{"compound": "diamond cubic silicon", "space_group": "Fd3̄m", "system": "S–Bi defect pair (SSi–BiSi), charge 0, spin 1/2, about Cs symmetry, nucleus: Si with 4 Si at 2.36 to 2.37 Å, 5.87 Å from the atom with the most spin, mean of 2 alike", "method": "HSE", "remark": "probably depends on the cell's size; the isotropic part lacks core polarization", "weakest principal silicon-29 hyperfine coupling [MHz]": -19.9, "²⁹Si principal hyperfine coupling constant (intermediate in magnitude) [MHz]": -20.2, "²⁹Si principal hyperfine coupling constant of largest magnitude [MHz]": -21.5}